Simulation summary

HfTa5W6 in Immm, no. 71, (001) slab, 13.7 Å thick film; DFT-LDA; density of states within about 0.2 eV of the Fermi energy 0.932 states/eV per atom
Sc4SeS3 in Cmmm; r2SCAN meta-GGA; unit-cell edge length a 7.483 Å; cell parameter along the b axis 10.55 Å; unit-cell parameter c 3.722 Å
Sr2Ni2Sn2N in C2/m, no. 12; r2SCAN+rVV10; formation energy per atom -0.60 eV per atom
half-Heusler HfPtPb in F-43m; HSE06 hybrid DFT; m_e* 0.61 m0
Hg2Zn3S4Se in Cm, (010) surface, 5.9 Å film; HISS; computed band gap 2.95 eV
VMo6 in R-3m, no. 166, (10-11) slab, 7.5 Å thick film; HSE06 hybrid DFT; density of states within about 0.2 eV of the Fermi energy 0.591 states/eV per atom
FrInO2 in I-42d, no. 122; MS-PBEl; m_e* 0.28 m0
MnFe4PtNi4 in P4mm, no. 99; BEEF-vdW (remark: doubtful: it includes the strain energy of another functional's geometry); formation energy per atom -0.02 eV per atom
In4Se3S in P2/m, sheet, 2 layers; DFT-LDA; CBM depth below vacuum 4.90 eV
Ta2AgCuAl2 in Pm, no. 6, niobium replacing tantalum (next to 2 Ag, 7 Al, 3 Cu and 4 Ta), site fraction 1/12; HISS (remark: doubtful: the average over energy may be far from the value at the Fermi level itself, and can even change the other way); density of states within about 0.4 eV of the Fermi energy 0.372 states/eV per atom
LaZnPO in P4/nmm, no. 129, (101) slab, 7.3 Å thick film; HSEsol+SOC; ionization energy 3.33 eV
CdTe (cadmium(II) telluride) in P42/mnm, no. 136, (100) slab, 11.9 Å thick film; HSE06 hybrid DFT; computed band gap 2.12 eV [experiment: bulk CdTe (sphalerite, F-43m): band gap = 1.5 eV (at Γ)]
Si6CSn3Ge2 in C2; r2SCAN meta-GGA; cell volume per atom 21.7 Å³/atom
BaPdSi in P213, no. 198, (001) slab, 10.0 Å thick film; r2SCAN meta-GGA; workfunction 2.92 eV
Nb3V2Tl in Cmmm, no. 65; WC; density of states within about 0.4 eV of the Fermi energy 0.987 states/eV per atom
BeZnSiGeAs4 in I-4; PET-MAD-S 1.6 (machine-learned potential); cell volume per atom 20.7 Å³/atom